Calculated properties

Calculations on YIn3N4 (P-3m1) with r2SCAN (remark: the magnetic order is undecided) yield a net magnetic moment of 0.01 μB/atom.
With r2SCAN, we obtain for Dy₂PdGeO₆ (C2/c) (remark: 4f moments left out) a net magnetic moment of 0.00 μB/atom.
Calculations on Cs₂Ag₂ZnAs₂ (C2/m) with r²SCAN+rVV10 yield a net magnetic moment of 0.00 μB/atom.
With r2SCAN, we obtain for CdO (Pm3̄m) a net magnetic moment of 0.00 μB/atom.
Calculations on Ca₃MgFe₄(CO₃)₁₀ (P1) with r²SCAN+U yield a net magnetic moment of 0.00 μB/atom.
With r²SCAN+rVV10, we obtain for Cu3AlAs2 (C2/m) a net magnetic moment of 0.00 μB/atom.
Calculations on P₂O₅ (Pnma) with r²SCAN+rVV10 yield a net magnetic moment of 0.00 μB/atom.
Calculations on BaAg₃P (P6₃/mmc) with r2SCAN yield a net magnetic moment of 0.00 μB/atom.
With r2SCAN, we obtain for TiW₃Fe₄ (Im3̄m) a net magnetic moment of 0.78 μB/atom.
With r²SCAN+rVV10, we obtain for Ti₃Cu₃Sb₄ (Fdd2) a net magnetic moment of 0.31 μB/atom.
Calculations on Mo₁₉O₄₈ (P2) with r²SCAN+U (remark: the magnetic order is undecided) yield a net magnetic moment of 0.03 μB/atom.
Calculations on Ti₂FeRu (Fm3̄m) with r2SCAN yield a net magnetic moment of 0.00 μB/atom.
Calculations on NdMo2O7 (P42/mnm) with r2SCAN (remark: 4f moments left out) yield a net magnetic moment of 0.00 μB/atom.
With HSE06, we obtain for Li2CoO2 (P-3m1) (remark: the magnetic order is undecided) a net magnetic moment of 0.00 μB/atom.
With r2SCAN, we obtain for LaYMo2N6 (P1) a net magnetic moment of 0.00 μB/atom.
Calculations on GaSiO₂(BO₃) (P1) with r2SCAN yield a net magnetic moment of 0.00 μB/atom.
With r2SCAN, we obtain for Sc₃Sn₄B (C2) (remark: the magnetic order is undecided) a net magnetic moment of 0.01 μB/atom.
With r²SCAN+U, we obtain for Nb₂VO₅ (P2₁/c) a net magnetic moment of 0.00 μB/atom.
With r2SCAN, we obtain for Cu₅O₄F (Pma2) a net magnetic moment of 0.00 μB/atom.
With PBEsol, we obtain for Ni₄SbAs₃ (Cmcm) a net magnetic moment of 0.00 μB/atom.
Calculations on Mn₂Au (I4/mmm) with OFR2 yield a net magnetic moment of 0.00 μB/atom.
With r2SCAN, we obtain for Ti₃Mn₂Si₃ (P6₃/mcm) a net magnetic moment of 0.42 μB/atom.
With PBEsol, we obtain for CoV2N3 (Amm2) a net magnetic moment of 0.22 μB/atom.
With r2SCAN, we obtain for CrMn2SiC (Cmcm) a net magnetic moment of 1.48 μB/atom.